MACE-MPA-0 (machine-learned potential) gives a (100)-oriented ZrTaRu surface in I4mm (11.1 Å film) a surface energy γ of 2.34 J m⁻². PBEsol predicts that a (101)-oriented ScMo2Al4 surface in I4/mmm (8.2 Å film) has a surface energy γ of 1.94 J m⁻². HSE06 gives a (001)-oriented Cu2In surface in Cmcm (10.7 Å film) a computed VBM–CBM gap of 0.00 eV. HSE06 predicts that KLuO2 in P63/mmc has an enthalpy of formation of -2.83 eV atom⁻¹. r2SCAN predicts that a (11-20) film of LiZrSe2 (about 11 Å thick, with S for the outermost Se) has a density of electronic states g(E) within roughly 0.2 eV on either side of the Fermi level of 0.336 states/eV per atom. PBEsol gives NiCu2Al in I4/mmm an incompressibility of 169 GPa. MEAM (force field) predicts that Co4Pd3 in Immm (remark: doubtful: it relaxed to a cell whose proportions differ from the given one's by over 8%) has a G_Hill of 87.50 GPa, an isotropic Young's modulus in the Voigt–Reuss–Hill (VRH) scheme of 232.3 GPa, a VRH Poisson's ratio of 0.327, a speed of sound (longitudinal, polycrystalline) of 5.749 km s⁻¹, a polycrystalline shear wave velocity of 2.912 km s⁻¹ and a Debye temperature from elastic constants of 415.9 K. r2SCAN predicts that a Cu dopant on a Cd site (CuCd) (site 4 of 4) in Cd6SeTe5 in R3 (1 in 12) has a computed largest energy gap near the Fermi level of 0.890 eV and a computed energy gap between occupied and unoccupied states of 0.000 eV.